Computed values

orthorhombic AlNOF4 (#59) / hybrid DFT (HSE06) / calculated band gap Eg 4.47 eV
trigonal TlSbAsO6 (#149) / r2SCAN+rVV10 / G 46 GPa / Young's modulus 123 GPa
tetragonal PbO / full matrix elements in PBEsol, on HSE06's bands / mobility of electrons from a full-matrix-element calculation 150 cm2/V·s / mobility of holes computed using the full matrix elements 11 cm2/V·s
monoclinic Mn3SbTe2 (#8) / DFT (r2SCAN) / ρ_calc 4.86 g/cm3 / decomposition energy ΔEd (compound minus competing phases) 176 meV/atom / cohesive energy 3.10 eV atom⁻¹ / D(EF) 0.26 per eV per atom